Crystal & Symmetry & Theory & Remark & Formation enthalpy [eV per atom] \\
\hline
rhombohedral TiTa & R-3m & PBEsol & doubtful: it includes the strain energy of another functional's geometry & 0.2 \\